Computed values

| formula | symmetry | theory | remark | result |
|---|---|---|---|---|
| hexagonal InLa2N | P6_3/mmc | DFT (PBEsol) | without LO-TO splitting | highest zone-center phonon 327 cm-1 |
| orthorhombic PtSi3Sr | Fmm2 | r2SCAN meta-GGA | - | calculated band gap 0.00 eV |